First-principles data

orthorhombic Cs$_{2}$SnBr$_{2}$Cl$_{2}$I$_{2}$ in Fmmm was studied in HSE06, where its average Cl nearest-neighbor distance equals 2.467 Å.

monoclinic ZrCl$_{2}$I$_{2}$ in C2/c was studied in HSE06+D3, where its average Cl nearest-neighbor distance equals 2.322 Å.

monoclinic Tl$_{2}$SnF$_{2}$BrCl$_{3}$ in C2 was studied in r2SCAN+rVV10, where its average Cl nearest-neighbor distance equals 2.436 Å and its average Br nearest-neighbor distance equals 2.596 Å.

Within HSE06, monoclinic FrAgSnCl$_{4}$F$_{2}$ in C2 is found to have an average Cl nearest-neighbor distance of 2.448 Å.